{"compound": "beta-Si3N4", "system": "interstitial Pt atom, charge +1, spin 1/2, about Ci symmetry, nucleus: Si with 4 N at 1.73 to 1.74 Å, 5.65 Å from the atom with the most spin, mean of 2 alike", "method": "HSE06 hybrid DFT", "net spin on the atom (in its Voronoi cell) [electrons]": 0.000}
{"compound": "gas-phase ligand exchange Pt(MeCp)(CH3)3 + Al(CH3)3 → Pt(CH3)4 + Al(MeCp)(CH3)2", "method": "ωB97X-D3(BJ)", "transition-state entropy at 298 K and 1 bar (relative to the separated reactants, singlet path, step 1 of 2) [J/(mol K)]": -209.5, "zero-point contribution to the transition-state enthalpy (relative to the separated reactants, singlet path, step 1 of 2) [kJ/mol]": 8.1}
{"compound": "scission of surface-bound SiH2OH into surface-bound SiH2 and OH on Mo(111)", "method": "optB88-vdW//rev-vdW-DF2", "remark": "the same calculation in rev-vdW-DF2 missed its lab check", "activation barrier from the adsorbed reactant [eV]": 0.58}
{"compound": "InMe3 adsorbed on chlorinated rutile TiO2(110), with 2.6 terminal Cl and 2.6 bridging Cl per nm²", "system": "coverage 0.87 per nm², reacted: split into InCH3 (on Cl and O) and C2H6 (unbound), 2 In-C bonds opened and 1 C-C bond formed", "method": "HSE06-D3//r2SCAN+rVV10", "remark": "not checked against measurements; depends on the slab's thickness; other products may be lower", "reactive adsorption energy from the gas (negative if exothermic) [eV]": -2.81}